Simulation summary

Ge(100)-(2×1), with one OH and one H on each dimer, and every OH on the same side of the row, etch step (*Ge)2(*GeH)Ge(OH) + HCl(g) → (*Ge)2GeCl(OH) + *GeH2 (HCl breaking the Ge-Ge dimer bond), at the Ge that starts bonded to O at 1.80, Ge at 2.44, Ge at 2.45 and Ge at 2.51 Å, whose 2.51 Å bond breaks, 1.28 nm² cell
functional: r2SCAN+rVV10
Ge-Cl distance at the transition state (a bond that the reaction forms): 3.12 Å
Ge-H distance at the transition state (a bond that the reaction forms): 1.75 Å
scissile Cl–H bond length in the transition structure: 1.90 Å
TS bond distance of the Ge–Ge bond cleaved in the reaction: 3.04 Å
lower bound on the imaginary frequency of the transition state: 602 cm-1

chlorine-passivated Si$_{0.5}$Ge$_{0.5}$(100)-2×1 surface with a single Cl bonded to every dimer atom, etch step (*Si)GeCl3 + *Si-Cl → *Si-*Si + GeCl4(g), where the two that stay were already bonded before the step (GeCl4 leaving, with a neighbour's Cl; once the site has reacted with 2 HCl), at the Ge atom initially coordinated to three Cl at 2.15, 2.16 and 2.16 Å and one Si at 2.45 Å, breaking the 2.45 Å bond, 1.22 nm² supercell
functional: r2SCAN+rVV10
remark: includes the strain of a crowded layer; one random arrangement of the alloy; the saddle covers only part of the step
Ge-Cl distance at the transition state (a bond that the reaction forms): 2.47 Å
scissile Si–Cl bond length in the transition structure: 2.22 Å
scissile Ge–Si bond length in the transition structure: 4.84 Å